Relaxed structures from a DFT study of Si on Hf's site in a stack of monoclinic HfO2(010) between Mo(110) electrodes with 5.6 more O per nm²

They can include metastable forms and reference structures, such as a clean host or a free molecule. Learned potentials proposed many of the starting structures, and made any amorphous part.

A periodic cell (Hf55Mo75O124Si), relaxed in r2SCAN:
255
Lattice="10.59 0 0 -1.6816 10.0883 0 -0.1836 -0.7258 30.254" pbc="T T T"
Mo 4.97 2.498 0.039
Mo 7.855 5.656 0
Mo 7.553 0.504 0.093
Mo 7.626 3.098 0.079
Mo -0.216 3.842 0.113
Mo -0.07 6.469 0.066
Mo 8.108 8.357 0.05
Mo 0.192 9.124 0.104
Mo 6.172 1.397 2.141
Mo 3.747 3.449 2.131
Mo 3.988 6.133 2.117
Mo 4.22 8.799 2.108
Mo 6.981 9.504 2.142
Mo 0.767 0.053 2.153
Mo 3.476 0.732 2.161
Mo 8.954 2.102 2.233
Mo 1.018 2.726 2.168
Mo 6.444 4.117 2.236
Mo 9.129 4.786 2.239
Mo 1.29 5.458 2.213
Mo 6.657 6.795 2.205
Mo -1.185 7.431 2.216
Mo 1.523 8.112 2.201
Mo 7.414 0.418 4.381
Mo 10.111 1.079 4.394
Mo 2.251 1.76 4.378
Mo 4.947 2.429 4.367
Mo 7.663 3.109 4.385
Mo -0.201 3.777 4.429
Mo 2.514 4.469 4.382
Mo 5.192 5.116 4.401
Mo 7.926 5.789 4.43
Mo 0.048 6.456 4.434
Mo 2.773 7.151 4.399
Mo 5.477 7.807 4.386
Mo 8.194 8.484 4.425
Mo 0.304 9.145 4.413
Mo 3.027 9.822 4.362
Mo 6.208 1.395 6.519
Mo 1.067 2.777 6.544
Mo 0.778 0.045 6.65
Mo 3.504 0.759 6.587
Mo 8.921 2.073 6.612
Mo 3.734 3.45 6.644
Mo 6.409 4.1 6.565
Mo 9.173 4.783 6.63
Mo 6.68 6.787 6.623
Mo 1.529 8.145 6.625
Mo 4.253 8.825 6.611
Mo 6.963 9.456 6.626
Mo 1.278 5.471 6.666
Mo 3.972 6.142 6.662
Mo -1.193 7.437 6.685
Mo 3.063 9.849 8.639
Mo 10.212 1.3 8.68
Mo 5.037 2.382 8.731
Mo 7.587 2.951 8.702
Mo 7.869 5.637 8.743
Mo 0.266 9.202 8.738
Mo 7.411 0.391 8.844
Mo 2.256 1.738 8.793
Mo 2.423 4.311 8.828
Mo 5.286 5.112 8.841
Mo -0.192 3.909 8.868
Mo 2.711 7.244 8.895
Mo 5.463 7.786 8.86
Mo 8.015 8.438 8.912
Mo 0.086 6.552 8.95
O 9.335 0.094 9.989
O 3.562 5.447 10.071
O 9.428 5.424 10.215
O -0.906 8.14 10.227
O 2.152 0.252 10.639
O -0.239 2.535 10.552
O 2.404 2.902 10.555
O 6.53 5.262 10.625
O 4.089 7.895 10.558
O 6.823 7.857 10.596
O 5.016 2.755 10.722
O 7.765 2.934 10.697
O 1.387 7.103 10.66
O 7.029 0.352 10.948
Hf 3.654 1.468 11.533
Hf 8.81 1.409 11.551
Hf 8.061 6.418 11.551
Hf 2.944 6.436 11.758
Hf 0.314 8.668 11.908
Hf 0.983 3.42 11.983
Hf 6.344 3.625 12.005
Hf 5.491 8.729 12.001
O 2.096 9.7 12.499
O 2.642 4.67 12.658
O 7.216 9.775 12.7
O 7.987 4.789 12.755
O -1.158 7.351 12.885
O -0.393 2.232 13.067
O 2.268 2.183 13.068
O 6.783 7.292 13.145
O 4.144 7.366 13.116
O 4.903 2.282 13.166
O 7.562 2.282 13.167
O 1.511 7.341 13.178
O 0.086 4.742 13.317
O 5.327 4.801 13.385
O -0.627 9.748 13.414
O 6.323 -0.317 13.592
Hf 3.69 3.681 14.15
Hf 8.995 3.677 14.135
Hf 8.185 8.706 14.098
Hf 2.89 8.753 14.178
Hf 0.175 6.422 14.54
Hf 0.993 1.349 14.601
Hf 6.286 1.43 14.624
Hf 5.498 6.455 14.621
O 4.513 0.38 15.243
O 9.874 0.331 15.252
O 3.74 5.403 15.254
O 9.059 5.394 15.252
O 2.436 2.766 15.603
O 7.74 2.811 15.638
O -1.032 7.823 15.633
O 6.887 7.873 15.643
O -0.206 2.804 15.683
O 1.605 7.838 15.65
O 4.249 7.846 15.734
O 5.065 2.8 15.837
O 1.116 5.371 16.005
O 1.918 0.351 16.101
O 6.41 5.361 16.055
O 7.177 0.406 16.153
Hf 2.824 6.444 16.72
Hf 8.101 6.458 16.715
Hf 3.673 1.389 16.78
Hf 8.96 1.438 16.771
Hf 0.222 8.68 17.142
Hf 6.453 3.607 17.249
Hf 1.096 3.659 17.156
Hf 5.516 8.771 17.205
O 3.653 -0.377 17.82
O 8.947 -0.323 17.83
O 2.837 4.699 17.837
O 8.105 4.776 17.865
O -0.27 2.27 18.189
O -1.205 7.342 18.178
O 4.093 7.348 18.221
O 2.363 2.276 18.293
O 7.712 2.328 18.302
O 1.442 7.28 18.275
O 6.728 7.332 18.28
O 5.071 2.059 18.393
O 0.174 4.736 18.623
O 1.026 -0.342 18.664
O 5.451 4.689 18.652
O 6.227 -0.237 18.752
Hf 3.773 3.649 19.325
Hf 9.033 3.671 19.316
Hf 2.82 8.62 19.297
Hf 8.169 8.726 19.314
Hf 1.042 1.392 19.738
Hf 5.459 6.455 19.742
Si 5.869 1.096 19.804
Hf 0.14 6.442 19.753
O 4.499 0.295 20.406
O 9.857 0.384 20.392
O 3.749 5.363 20.45
O 9.014 5.461 20.404
O 5.268 2.55 20.77
O -0.124 2.799 20.818
O 2.53 2.803 20.825
O 1.563 7.844 20.79
O 6.843 7.895 20.769
O 7.912 3.048 20.924
O 4.205 7.831 20.859
O -1.076 7.875 20.871
O 7.026 0.566 21.024
O 1.087 5.396 21.221
O 6.366 5.421 21.212
O 1.921 0.368 21.261
Hf 8.915 1.506 21.805
Hf 2.792 6.46 21.919
Hf 8.068 6.493 21.89
Hf 3.647 1.403 21.95
Hf 1.07 3.659 22.332
Hf 6.4 3.652 22.262
Hf 0.201 8.715 22.343
Hf 5.451 8.806 22.275
O 8.833 -0.236 22.94
O 2.777 4.745 23.02
O 8.042 4.813 23.038
O 3.604 -0.307 23.061
O -0.376 2.304 23.328
O 4.913 2.326 23.344
O 7.567 2.306 23.421
O 1.414 7.331 23.421
O -1.253 7.376 23.387
O 4.053 7.387 23.399
O 6.665 7.414 23.384
O 2.287 2.282 23.477
O 0.969 -0.281 23.813
O 6.215 -0.248 23.756
O 0.137 4.75 23.776
O 5.427 4.75 23.779
Hf 8.99 3.71 24.434
Hf 8.12 8.807 24.411
Hf 3.709 3.707 24.476
Hf 2.868 8.767 24.538
Hf 6.267 1.471 24.9
Hf 0.146 6.45 24.902
Hf 5.456 6.46 24.89
Hf 1.017 1.409 24.978
O 3.739 5.388 25.622
O 9.027 5.424 25.591
O 9.921 0.344 25.653
O 4.605 0.378 25.724
O 7.675 2.893 25.884
O 1.585 7.82 25.911
O 6.926 7.886 25.877
O -0.266 2.823 25.963
O 5.074 2.842 25.997
O 2.376 2.896 25.989
O -1.037 7.879 26.069
O 7.29 0.349 26.234
O 4.247 7.802 26.151
O 1.045 5.42 26.409
O 6.402 5.493 26.382
O 2.07 0.378 26.453
Hf 8.869 1.539 27.026
Hf 3.676 1.685 27.142
Hf 2.782 6.385 27.114
Hf 8.152 6.527 27.097
Hf 0.283 8.665 27.418
Hf 5.681 8.771 27.355
Hf 6.414 3.767 27.503
Hf 0.877 3.628 27.559
O 8.062 4.861 28.222
O 7.379 2.203 28.308
O 8.7 -0.076 28.367
O 1.963 7.816 28.436
O -0.467 2.265 28.47
O 2.162 2.359 28.507
O 4.718 3.076 28.49
O 2.132 4.961 28.527
O 6.796 7.401 28.467
O -0.892 7.221 28.636
O 3.934 0.495 28.83
O 4.21 6.08 28.816
O 1.097 -0.259 28.92
O 4.493 8.807 29.015
Mo 9.915 0.39 30.065
Mo 2.115 1.023 30.2
Mo 2.173 3.678 30.226
Mo 5.007 4.474 30.162
Mo 2.479 6.359 30.159
Mo 5.386 7.085 30.164
Mo 2.66 9.01 30.179

A periodic cell (Hf55Mo75O124Si), relaxed in r2SCAN:
255
Lattice="10.59 0 0 -1.6816 10.0883 0 -0.1836 -0.7258 30.254" pbc="T T T"
Mo 4.975 2.494 0.043
Mo 7.857 5.652 0.001
Mo 7.556 0.502 0.092
Mo 7.631 3.094 0.079
Mo -0.21 3.837 0.115
Mo -0.07 6.465 0.067
Mo 8.114 8.356 0.051
Mo 0.195 9.118 0.102
Mo 6.173 1.392 2.142
Mo 3.746 3.443 2.131
Mo 3.99 6.128 2.118
Mo 4.221 8.794 2.11
Mo 6.982 9.5 2.143
Mo 0.768 0.047 2.151
Mo 3.477 0.727 2.162
Mo 8.955 2.097 2.233
Mo 1.019 2.721 2.168
Mo 6.445 4.112 2.236
Mo 9.13 4.78 2.24
Mo 1.291 5.452 2.213
Mo 6.658 6.791 2.206
Mo -1.183 7.425 2.216
Mo 1.524 8.107 2.2
Mo 7.412 0.412 4.381
Mo 10.109 1.073 4.394
Mo 2.248 1.752 4.378
Mo 4.945 2.422 4.367
Mo 7.661 3.102 4.385
Mo -0.203 3.77 4.428
Mo 2.511 4.462 4.382
Mo 5.19 5.11 4.4
Mo 7.924 5.783 4.429
Mo 0.046 6.449 4.433
Mo 2.77 7.143 4.398
Mo 5.475 7.801 4.386
Mo 8.191 8.478 4.424
Mo 0.301 9.138 4.412
Mo 3.024 9.814 4.362
Mo 6.204 1.387 6.516
Mo 1.061 2.768 6.543
Mo 0.771 0.037 6.649
Mo 3.498 0.75 6.585
Mo 8.916 2.065 6.611
Mo 3.729 3.443 6.64
Mo 6.406 4.092 6.564
Mo 9.169 4.774 6.628
Mo 6.675 6.78 6.622
Mo 1.524 8.138 6.623
Mo 4.25 8.817 6.608
Mo 6.959 9.45 6.626
Mo 1.272 5.463 6.665
Mo 3.968 6.134 6.66
Mo -1.198 7.428 6.685
Mo 3.059 9.843 8.641
Mo 10.201 1.293 8.683
Mo 5.028 2.372 8.719
Mo 7.585 2.943 8.699
Mo 7.861 5.627 8.739
Mo 0.256 9.191 8.734
Mo 7.401 0.384 8.843
Mo 2.244 1.732 8.786
Mo 2.415 4.303 8.825
Mo 5.279 5.101 8.838
Mo -0.198 3.899 8.867
Mo 0.077 6.543 8.945
Mo 2.702 7.239 8.889
Mo 5.456 7.783 8.854
Mo 8 8.432 8.915
O 9.338 0.084 10.005
O 3.554 5.445 10.067
O 9.421 5.413 10.217
O -0.926 8.128 10.23
O 2.14 0.238 10.628
O -0.251 2.523 10.555
O 2.388 2.892 10.555
O 6.525 5.251 10.62
O 4.072 7.899 10.552
O 6.814 7.855 10.606
O 4.996 2.782 10.694
O 7.758 2.92 10.708
O 1.371 7.112 10.655
O 7.022 0.348 10.953
Hf 3.65 1.464 11.502
Hf 8.045 6.405 11.533
Hf 8.801 1.394 11.553
Hf 2.918 6.428 11.747
Hf 0.285 8.665 11.904
Hf 0.965 3.411 11.979
Hf 6.33 3.6 11.995
Hf 5.466 8.719 11.996
O 2.04 9.711 12.524
O 2.598 4.668 12.641
O 8.858 -0.305 12.752
O 7.953 4.789 12.768
O -1.189 7.341 12.893
O -0.416 2.218 13.074
O 2.254 2.173 13.061
O 4.895 2.251 13.116
O 6.758 7.287 13.147
O 4.109 7.364 13.106
O 7.551 2.287 13.2
O 1.476 7.336 13.176
O 0.048 4.729 13.324
O 5.281 4.801 13.333
O -0.689 9.748 13.393
O 6.273 -0.323 13.564
Hf 3.672 3.66 14.127
Hf 8.973 3.679 14.126
Hf 8.173 8.676 14.091
Hf 2.85 8.762 14.169
Hf 0.158 6.423 14.544
Hf 0.991 1.347 14.59
Hf 6.28 1.4 14.629
Hf 5.456 6.408 14.572
O 3.701 5.388 15.242
O 4.564 0.352 15.319
O 9.028 5.367 15.27
O 9.902 0.265 15.367
O 2.396 2.783 15.582
O -1.052 7.792 15.644
O -0.229 2.774 15.673
O 5.073 2.839 15.652
O 7.734 2.78 15.72
O 1.59 7.849 15.652
O 4.231 7.809 15.677
O 6.897 7.84 15.656
O 1.934 0.317 16.014
O 1.066 5.384 16.011
O 7.28 0.323 16.099
O 6.356 5.371 16.068
Hf 8.977 1.453 16.698
Hf 8.102 6.406 16.743
Hf 3.615 1.453 16.76
Hf 2.786 6.444 16.752
Hf 5.476 8.612 17.082
Hf 0.213 8.697 17.144
Hf 6.277 3.641 17.232
Hf 1.04 3.685 17.182
O 2.751 4.737 17.84
O 3.537 -0.267 17.901
O 8.045 4.655 17.861
O 4.816 2.415 18.108
O -0.428 2.319 18.203
O -1.218 7.324 18.196
O 4.081 7.388 18.19
O 8.596 -0.08 18.308
O 2.223 2.29 18.254
O 1.419 7.34 18.279
O 6.758 7.405 18.258
O 0.844 -0.272 18.519
O 6.177 -0.255 18.528
O 7.508 2.149 18.465
O 5.425 4.801 18.638
O 0.134 4.753 18.652
Si 7.323 0.667 19.187
Hf 3.741 3.665 19.359
Hf 8.998 3.729 19.394
Hf 8.229 8.692 19.396
Hf 2.818 8.821 19.381
Hf 1.013 1.416 19.757
Hf 0.187 6.471 19.766
Hf 5.43 6.492 19.756
O 3.691 5.493 20.385
O 9.017 5.485 20.42
O 9.978 0.346 20.525
O 4.564 0.275 20.568
O 7.395 0.411 20.787
O -0.168 2.822 20.838
O 2.4 2.8 20.779
O 1.572 7.86 20.805
O 6.876 7.887 20.791
O 7.876 3.003 20.943
O -1.051 7.89 20.861
O 4.241 7.903 20.864
O 4.931 2.985 20.951
O 1.966 0.357 21.187
O 1.082 5.418 21.236
O 6.355 5.461 21.229
Hf 3.715 1.448 21.852
Hf 8.985 1.529 21.885
Hf 2.804 6.496 21.91
Hf 8.073 6.488 21.928
Hf 6.337 3.656 22.245
Hf 1.097 3.679 22.34
Hf 5.492 8.766 22.311
Hf 0.237 8.773 22.356
O 8.836 -0.222 22.999
O 2.799 4.768 23.004
O 8.054 4.82 23.044
O 3.566 -0.247 23.127
O -0.342 2.325 23.365
O 4.941 2.284 23.402
O 7.587 2.296 23.412
O -1.238 7.404 23.392
O 1.426 7.359 23.429
O 4.072 7.399 23.406
O 6.677 7.413 23.406
O 2.289 2.327 23.49
O 6.215 -0.221 23.703
O 0.955 -0.24 23.8
O 0.146 4.77 23.786
O 5.432 4.752 23.795
Hf 8.993 3.735 24.442
Hf 8.145 8.821 24.438
Hf 3.72 3.696 24.459
Hf 2.868 8.803 24.517
Hf 6.281 1.484 24.892
Hf 0.163 6.467 24.899
Hf 5.453 6.451 24.912
Hf 1.043 1.435 24.98
O 3.742 5.38 25.629
O 9.032 5.443 25.596
O 9.965 0.348 25.689
O 4.653 0.368 25.762
O 7.687 2.9 25.887
O 1.606 7.829 25.915
O 6.942 7.885 25.892
O -0.255 2.836 25.969
O 5.088 2.847 26.01
O 2.393 2.901 26.006
O -1.021 7.889 26.076
O 7.332 0.339 26.212
O 4.264 7.79 26.171
O 2.105 0.38 26.449
O 1.05 5.43 26.415
O 6.412 5.494 26.399
Hf 8.884 1.542 27.023
Hf 3.698 1.684 27.142
Hf 2.792 6.39 27.108
Hf 8.164 6.531 27.107
Hf 0.303 8.674 27.411
Hf 5.689 8.778 27.35
Hf 6.421 3.764 27.504
Hf 0.894 3.63 27.555
O 8.073 4.861 28.229
O 7.386 2.199 28.31
O 8.702 -0.069 28.379
O 1.967 7.813 28.449
O -0.456 2.27 28.474
O 2.171 2.357 28.516
O 4.729 3.073 28.502
O 2.139 4.962 28.531
O 6.8 7.404 28.477
O -0.885 7.218 28.645
O 3.933 0.494 28.841
O 4.215 6.076 28.824
O 1.104 -0.262 28.917
O 4.498 8.806 29.017
Mo 9.922 0.386 30.065
Mo 2.121 1.016 30.197
Mo 2.177 3.675 30.226
Mo 5.013 4.473 30.165
Mo 2.483 6.354 30.159
Mo 5.391 7.084 30.164
Mo 2.668 9.008 30.182

A periodic cell (Hf55Mo75O124Si, net moment 1 μB), relaxed in r2SCAN:
255
Lattice="10.59 0 0 -1.6816 10.0883 0 -0.1836 -0.7258 30.254" pbc="T T T"
Mo 4.989 2.491 0.048
Mo 7.869 5.646 0.007
Mo 7.573 0.498 0.097
Mo 7.646 3.091 0.09
Mo -0.193 3.83 0.124
Mo -0.056 6.459 0.071
Mo 8.134 8.347 0.05
Mo 0.216 9.107 0.104
Mo 6.188 1.39 2.15
Mo 3.76 3.441 2.135
Mo 4.003 6.125 2.123
Mo 4.235 8.792 2.117
Mo 6.999 9.498 2.145
Mo 0.784 0.045 2.151
Mo 3.493 0.725 2.169
Mo 8.971 2.095 2.239
Mo 1.034 2.72 2.174
Mo 6.458 4.11 2.244
Mo 9.145 4.779 2.244
Mo 1.306 5.45 2.219
Mo 6.673 6.791 2.212
Mo -1.168 7.424 2.219
Mo 1.538 8.104 2.205
Mo 7.426 0.413 4.384
Mo 10.124 1.074 4.396
Mo 2.262 1.753 4.382
Mo 4.96 2.424 4.37
Mo 7.676 3.104 4.387
Mo -0.189 3.772 4.43
Mo 2.524 4.463 4.384
Mo 5.202 5.111 4.402
Mo 7.937 5.785 4.431
Mo 0.059 6.45 4.436
Mo 2.784 7.146 4.403
Mo 5.49 7.802 4.386
Mo 8.207 8.48 4.425
Mo 0.316 9.14 4.415
Mo 3.038 9.815 4.364
Mo 6.216 1.389 6.514
Mo 1.075 2.774 6.544
Mo 0.787 0.042 6.649
Mo 3.511 0.755 6.586
Mo 8.932 2.072 6.609
Mo 3.74 3.445 6.645
Mo 6.417 4.098 6.565
Mo 9.179 4.783 6.629
Mo 6.688 6.784 6.617
Mo 1.539 8.143 6.625
Mo 4.261 8.822 6.612
Mo 6.971 9.451 6.624
Mo 1.284 5.467 6.662
Mo 3.981 6.138 6.658
Mo -1.185 7.436 6.683
Mo 3.08 9.845 8.648
Mo 10.218 1.303 8.68
Mo 5.038 2.37 8.718
Mo 7.589 2.952 8.695
Mo 7.873 5.641 8.744
Mo 0.277 9.201 8.734
Mo 7.423 0.401 8.836
Mo 2.258 1.735 8.792
Mo 2.418 4.321 8.822
Mo 5.287 5.117 8.842
Mo -0.196 3.914 8.867
Mo 2.712 7.234 8.889
Mo 5.467 7.775 8.859
Mo 8.017 8.439 8.906
Mo 0.087 6.554 8.953
O 9.331 0.097 9.978
O 3.557 5.464 10.062
O 9.424 5.433 10.213
O -0.897 8.148 10.201
O -0.246 2.54 10.538
O 2.389 2.916 10.534
O 4.073 7.925 10.517
O 2.14 0.265 10.614
O 6.529 5.267 10.597
O 1.382 7.11 10.642
O 6.813 7.858 10.578
O 4.995 2.789 10.68
O 7.757 2.943 10.679
O 7.022 0.362 10.922
Hf 3.644 1.486 11.525
Hf 8.803 1.419 11.551
Hf 8.042 6.42 11.566
Hf 2.925 6.441 11.763
Hf 0.301 8.686 11.909
Hf 0.968 3.434 11.986
Hf 6.327 3.623 11.994
Hf 5.476 8.744 11.994
O 2.08 9.713 12.476
O 2.611 4.679 12.627
O 7.957 4.793 12.748
O 7.203 9.777 12.676
O -1.174 7.365 12.864
O -0.41 2.245 13.054
O 2.256 2.19 13.05
O 4.897 2.284 13.099
O 7.55 2.283 13.135
O 6.765 7.303 13.125
O 4.128 7.387 13.084
O 1.493 7.357 13.167
O 0.066 4.754 13.307
O 5.292 4.824 13.328
O -0.641 9.762 13.397
O 6.307 -0.308 13.567
Hf 3.687 3.678 14.141
Hf 8.974 3.681 14.14
Hf 8.174 8.718 14.097
Hf 2.874 8.774 14.181
Hf 0.156 6.438 14.545
Hf 0.966 1.36 14.604
Hf 6.276 1.442 14.611
Hf 5.471 6.455 14.595
O 9.839 0.347 15.214
O 4.493 0.403 15.227
O 3.704 5.419 15.215
O 9.03 5.409 15.235
O 2.396 2.794 15.578
O 7.702 2.82 15.595
O -1.046 7.84 15.626
O 1.59 7.861 15.644
O 6.876 7.878 15.623
O -0.24 2.812 15.682
O 5.052 2.852 15.663
O 4.237 7.85 15.697
O 1.073 5.394 16.002
O 6.369 5.39 16.039
O 1.873 0.361 16.092
O 7.141 0.405 16.15
Hf 2.798 6.447 16.719
Hf 8.085 6.455 16.725
Hf 3.634 1.461 16.754
Hf 8.92 1.456 16.768
Hf 0.212 8.708 17.15
Hf 6.356 3.635 17.23
Hf 1.053 3.679 17.171
Hf 5.534 8.73 17.153
O 3.658 -0.316 17.843
O 8.949 -0.316 17.813
O 2.777 4.73 17.815
O 8.055 4.802 17.871
O 4.862 2.369 18.126
O -0.328 2.278 18.206
O 7.686 2.37 18.201
O -1.216 7.35 18.174
O 4.062 7.36 18.198
O 2.271 2.289 18.272
O 1.424 7.313 18.276
O 6.721 7.348 18.281
O 0.124 4.736 18.632
O 1.008 -0.333 18.668
O 5.439 4.764 18.667
O 6.333 -0.378 18.79
Hf 3.747 3.661 19.328
Hf 8.962 3.657 19.312
Hf 2.815 8.648 19.3
Hf 8.161 8.734 19.316
Hf 1 1.418 19.738
Hf 0.125 6.444 19.75
Hf 5.439 6.476 19.755
Si 6.212 0.842 19.919
O 9.854 0.374 20.425
O 8.985 5.449 20.4
O 3.671 5.466 20.381
O 4.671 0.353 20.454
O 2.382 2.804 20.785
O 1.573 7.86 20.788
O 6.866 7.885 20.798
O -0.203 2.808 20.853
O 7.826 2.95 20.909
O -1.064 7.869 20.874
O 4.212 7.864 20.909
O 4.912 2.926 20.981
O 1.977 0.359 21.21
O 7.174 0.376 21.202
O 1.05 5.424 21.252
O 6.336 5.451 21.257
Hf 3.646 1.477 21.909
Hf 8.935 1.486 21.872
Hf 2.797 6.468 21.911
Hf 8.087 6.478 21.895
Hf 1.06 3.667 22.316
Hf 6.353 3.651 22.251
Hf 0.233 8.736 22.329
Hf 5.503 8.7 22.367
O 3.64 -0.286 23.049
O 8.893 -0.275 23.019
O 2.798 4.736 23.003
O 8.077 4.788 23.022
O -0.355 2.291 23.37
O 4.927 2.252 23.424
O 7.576 2.291 23.441
O 1.429 7.349 23.433
O 4.069 7.343 23.444
O -1.219 7.37 23.397
O 2.292 2.293 23.47
O 6.713 7.351 23.451
O 1.006 -0.283 23.829
O 6.261 -0.303 23.828
O 0.156 4.737 23.811
O 5.443 4.718 23.829
Hf 8.986 3.712 24.44
Hf 8.168 8.779 24.448
Hf 3.716 3.688 24.465
Hf 2.868 8.78 24.518
Hf 6.279 1.459 24.905
Hf 0.161 6.446 24.894
Hf 5.457 6.431 24.926
Hf 1.025 1.413 24.971
O 3.736 5.356 25.649
O 9.02 5.429 25.595
O 9.961 0.327 25.695
O 4.619 0.357 25.761
O 7.687 2.883 25.907
O 1.607 7.81 25.926
O 6.944 7.876 25.917
O -0.262 2.819 25.984
O 5.087 2.828 26.03
O 2.382 2.881 25.999
O -1.017 7.863 26.094
O 4.263 7.767 26.201
O 7.309 0.345 26.273
O 1.04 5.42 26.434
O 6.407 5.484 26.431
O 2.091 0.371 26.466
Hf 8.891 1.525 27.035
Hf 3.693 1.669 27.141
Hf 2.791 6.38 27.114
Hf 8.165 6.511 27.113
Hf 0.305 8.664 27.407
Hf 5.692 8.761 27.359
Hf 6.427 3.743 27.507
Hf 0.897 3.615 27.551
O 8.085 4.844 28.242
O 7.406 2.196 28.336
O 8.711 -0.085 28.402
O -0.442 2.247 28.489
O 2.177 2.352 28.523
O 4.737 3.064 28.518
O 2.149 4.949 28.539
O 6.808 7.391 28.498
O 1.963 7.808 28.468
O -0.886 7.212 28.67
O 4.222 6.07 28.841
O 1.122 -0.273 28.928
O 3.943 0.49 28.852
O 4.509 8.795 29.036
Mo 9.939 0.383 30.071
Mo 2.142 1.008 30.199
Mo 2.187 3.67 30.227
Mo 5.025 4.472 30.175
Mo 2.493 6.347 30.164
Mo 5.402 7.078 30.173
Mo 2.684 9.007 30.192
